Calculations on Ni₂CoTa [P4/mmm, tetragonal] with PBEsol yield an average DOS within approximately ±0.2 eV of the Fermi level of 0.218 states/eV per atom, a mean Fermi speed of 3.148 10⁵ m/s, a Hill shear modulus of 127.8 GPa, a modulus of elasticity (Hill average) of 328.5 GPa, a stiffness matrix element C11 of 378.1 GPa and a stiffness matrix element C12 of 207.1 GPa. Calculations on Ti₂S₃Te [P3m1, trigonal] (under an applied pressure of 4 GPa) with LDA (VWN) yield an average DOS within approximately ±0.2 eV of the Fermi level of 0.356 states/eV per atom. Calculations on ReCs₃H₆ [Fm-3m, cubic] with PBEsol yield an average DOS within approximately ±0.2 eV of the Fermi level of 0.634 states/eV per atom, a DOS spin polarization near EF of -100 % and a largest local spin magnetic moment μ_spin of 0.710 μ_B. With r2SCAN+rVV10, we obtain for ε-nickel nitride (biaxial ε∥ = +1%, (10-10) plane) an average DOS within approximately ±0.2 eV of the Fermi level of 0.575 states/eV per atom.